Computed values

orthorhombic MoSi3C4 in Fmm2, Aem2-type ordering by DFT (r2SCAN) -> magnetic moment per atom 0.25 μB per atom
orthorhombic GaAlNSb in Pmc2_1 by DFT (r2SCAN) -> bulk modulus B0 90 GPa
D019 Fe3Ga, 120° magnetically ordered state by DFT-PBEsol -> average nearest-neighbor distance 2.469 Å
rhombohedral CaNi3SiGe3O12 in R-3 by PBE0 -> magnetic moment per atom 0.30 μB per atom